{"compound": "reaction Mo(CH2CHCH2)* + O* → Mo(CH2CCH2)* + OH* on the Mo(321) surface", "method": "rev-vdW-DF2", "remark": "this method puts whole depositions too far uphill", "reaction energy at infinite separation of the adsorbed species [eV]": 0.63}
{"compound": "the reaction CO* → C* + O* on Ru(10-15)", "method": "RPBE//rev-vdW-DF2", "remark": "not checked against measurements", "reaction energy at infinite separation of the adsorbed species [eV]": -0.35}
{"compound": "dimer-reconstructed Si(100)-(2×1) surface with each dimer atom capped by one H", "system": "etch step H(g) → H (on its neighbour Ge), with the surface's Si-Ge parted (the first reaction of H• near the Si-Ge back bond of (*Ge)2(*GeH)SiH; Ge in place of three of the site's Si neighbours), 1.18 nm² surface cell", "method": "rev-vdW-DF2//r2SCAN+rVV10", "remark": "not checked against measurements", "reaction energy referenced to the separated reactants [eV]": -0.98}
{"compound": "a-SiO2 with an OH site density of 4.1 sites/nm²", "system": "reaction [C2H3O2]* + Hf(OiPr)4 → OiPr* + [C2H3O2]Hf(OiPr)3 (Hf(OiPr)4 = tetraisopropoxohafnium) at a full inhibitor layer of acetic acid (bound by AcOH + OH* → C2H3O2* + H2O; 3.4 per nm²), less one molecule per cell,, 1.45 nm² supercell", "method": "ωB97M-V//r2SCAN+rVV10", "remark": "not checked against measurements; one patch of a glass that a learned potential made; the slab has a lower form", "E(adsorbed products) − E(separated reactants) [eV]": -1.80, "reaction energy from the separated reactants to the separated products [eV]": -0.31}
{"compound": "RuH2(PF3)3(a) → RuH(PF3)3(a) + H(a) on the Al-terminated (100) face of RuAl", "method": "optB88-vdW//rev-vdW-DF2", "remark": "this method puts whole depositions too far uphill", "reaction energy at infinite separation of the adsorbed species [eV]": -0.87}
{"compound": "pristine monoclinic HfO2(001)", "system": "etch step ClF3(g) → ClF (near the surface, with no covalent bond to it) + F (on 1 Hf and 1 O) + F (on 2 Hf) (ClF3 breaking its Cl-F bond), 1.06 nm² surface cell", "method": "HSE06-D3(BJ)//r2SCAN+rVV10", "remark": "not checked against measurements; the surface is metastable, as it has a lower form", "reaction energy referenced to the separated reactants [eV]": -2.50}
{"compound": "loss of one H atom from adsorbed CHCHCHC to the Ni(111) surface, leaving CCHCHC* and H*", "method": "r2SCAN+rVV10//rev-vdW-DF2", "remark": "not checked against measurements", "reaction energy at infinite separation of the adsorbed species [eV]": -0.01}
{"compound": "the reaction Al(CH3CH(CH2)CH3)2* + Ti(CH3)Cl3* → Al(CH3CH(CH2)CH3)2Cl* + Ti(CH3)Cl2* on Al-terminated γ-TiAl(110)", "method": "optB88-vdW//rev-vdW-DF2", "remark": "this method puts whole depositions too far uphill", "reaction energy at infinite separation of the adsorbed species [eV]": 0.31}
{"compound": "H-elimination step cyclo[C(CH3)CH2CH2CH2CH]* → cyclo[C(CH3)CH2CH2CHCH]* + H* on an Ir(211) slab", "method": "optB88-vdW//rev-vdW-DF2", "remark": "not checked against measurements", "reaction energy at infinite separation of the adsorbed species [eV]": -0.60}
{"compound": "pristine (100) surface of TiN", "system": "reaction APTES → C9H22NO3Si* + H* (by C-H scission, with the H going to the surface's N; APTES = (3-aminopropyl)triethoxysilane), 1.16 nm² supercell", "method": "rev-vdW-DF2//r2SCAN+rVV10", "remark": "not checked against measurements", "E(adsorbed products) − E(separated reactants) [eV]": -1.52}
{"compound": "OH-terminated a-WO3 (4.1 OH/nm²) as a model for tungsten native oxide", "system": "reaction MoO2Cl2 → MoO2Cl* + Cl*, 1.46 nm² supercell", "method": "rev-vdW-DF2//r2SCAN+rVV10", "remark": "not checked against measurements; one patch of a glass that a learned potential made", "E(adsorbed products) − E(separated reactants) [eV]": -0.40}
{"compound": "dissociation of SiCl3N(C(CH3)(NCH3))(CH3)* into Me-amd* and SiCl3* on the Si-terminated (011) surface of MnP-type RhSi (axes b < a < c)", "system": "Me-amd: N,N'-dimethylacetamidinate", "method": "RPBE//rev-vdW-DF2", "remark": "not checked against measurements; a lower, chelated state may have been missed", "reaction energy at infinite separation of the adsorbed species [eV]": -1.08}
{"compound": "a-Al2O3 with an OH site density of 7.2 sites/nm²", "system": "reaction Mo(CO)6 → Mo(CO)5* + CO at a full inhibitor layer of (dimethylamino)dimethyl(octyl)silane (bound by SiMe2(nOct)(NMe2) + H* → SiC10H23* + C2H7N; 2.7 per nm²), less one molecule per cell,, 1.11 nm² supercell", "method": "rev-vdW-DF2//r2SCAN+rVV10", "remark": "not checked against measurements; one patch of a glass that a learned potential made; the separated products may be too high; the slab has a lower form", "reaction energy from the separated reactants to the separated products [eV]": 1.13}
{"compound": "N2H4(a) → 2 NH2(a) over W(110)", "method": "r2SCAN+rVV10//rev-vdW-DF2", "remark": "not checked against measurements", "reaction energy at infinite separation of the adsorbed species [eV]": -2.91}
{"compound": "dissociation of adsorbed CHNH2 into adsorbed CNH2 and adsorbed H on the Ru/Si-terminated (110) surface of CsCl-type RuSi", "method": "RPBE//rev-vdW-DF2", "remark": "not checked against measurements", "reaction energy at infinite separation of the adsorbed species [eV]": 0.41}
{"compound": "formation of CCCC* and C2* from open-chain C6* on CoAl(110) terminated with both Al and Co atoms", "system": "chain-C6: a chain of bare carbon atoms", "method": "rev-vdW-DF2", "remark": "not checked against measurements; the program warned about an electronic state", "reaction energy at infinite separation of the adsorbed species [eV]": 0.03}
{"compound": "the reaction COH* → OH* + C* on Rh(211)", "method": "rev-vdW-DF2", "remark": "not checked against measurements", "reaction energy at infinite separation of the adsorbed species [eV]": -0.55}
{"compound": "SiCl* dissociation to Cl* + Si* over Si-terminated Mo3Si(110)", "method": "rev-vdW-DF2", "remark": "not checked against measurements", "reaction energy at infinite separation of the adsorbed species [eV]": -0.14}
{"compound": "dissociation step Mo(NH)(OH)Cl2(ad) → Mo(OH)Cl2(ad) + NH(ad) on β-Mo2N(001) with mixed Mo/N termination", "method": "rev-vdW-DF2", "remark": "this method puts whole depositions too far uphill; the program warned about an electronic state", "reaction energy at infinite separation of the adsorbed species [eV]": 0.42}
{"compound": "MgSiO3 in the amorphous state", "system": "reaction Si-O + HF → Si-F + H-O of one molecule with one Si-O bond, averaged over 3 representative bonds", "method": "rev-vdW-DF2 on r2SCAN+rVV10 geometries", "remark": "the same calculation in r2SCAN+rVV10 missed its lab check on reaction energies; a learned potential made the glass; the search is unsure in glasses with a metal; many such bonds gave no path; at some sites the attacked bond doesn't fully break; at some sites the search may have missed a lower form", "reaction energy ΔE referenced to the isolated molecule and the bare glass, negative if favorable [eV]": -0.26}
{"compound": "pristine Cu(111) surface", "system": "reaction MoO2Cl2 → MoOCl2* + O* (dissociative adsorption), 0.88 nm² surface cell", "method": "RPBE//r2SCAN+rVV10", "remark": "not checked against measurements; a structure isn't fully relaxed", "energy of reaction, from isolated reactants to product [eV]": 1.64}
{"compound": "Co(CO)4* → Co(CO)3* + CO* on Si/CoSi2(111) (Si-terminated substrate, 16.1 added Si/nm²)", "system": "surface cell area 1.12 nm²", "method": "rev-vdW-DF2", "remark": "this method puts whole depositions too far uphill", "reaction energy at infinite separation of the adsorbed species [eV]": 0.67}